## Th2IrP2 (I4/mmm)
r²SCAN results
volume: 22.8 Å³/atom

## Cl<sub>5</sub>O<sub>24</sub>W<sub>9</sub> (P2, #3)
r²SCAN results
crystallographic density D<sub>x</sub>: 4.41 g/cm^3
energy relative to competing phases: 49 meV per atom
energy of cohesion: 5.94 eV atom⁻¹